PBE run on Al4PAs3 (Pmm2, No. 25), -2.4% biaxial strain in the (001) plane, other dimensions held finished: hole mass (harmonic mean over directions) = 0.402 m_e
PBE0 run on In3P2As (Pmm2), +2% biaxial strain in the (001) plane, other dimensions held finished: computed smallest direct gap = 1.358 eV
MACE-MPA-0 (machine-learned potential) run on Ga3AlN2Sb2 (Cmm2) (remark: doubtful: it relaxed to a cell whose proportions differ from the given one's by over 8%; without LO-TO splitting) finished: highest zone-center phonon frequency = 506 cm⁻¹
PBE+D3(BJ) run on WMoS4 (Pm, No. 6) finished: lattice constant a = 5.466 Å, lattice constant b = 3.155 Å, lattice constant c = 6.280 Å, density = 6.537 g/cm³, mean distance to the nearest neighbour = 2.402 Å, β of the conventional cell = 106.9 °
PBE run on W2Se3S, two-dimensional (2D) nanosheet, +3% uniaxial strain along a shortest lattice vector, other dimensions held finished: ionization potential = 5.3 eV
PBEsol run on MgZn2PAs (P3m1, No. 156) (remark: doubtful: the gap is so narrow that the bands may be crossed or inverted) finished: computed band gap = 0.1 eV
LDA run on HfZrSnO6 (P3m1, No. 156) finished: hole mass (harmonic mean over directions) = 0.971 m_e
PBEsol run on InGaNSb (P3m1, No. 156) finished: lowest optical phonon at the zone centre (negative if imaginary) = 52.10 cm⁻¹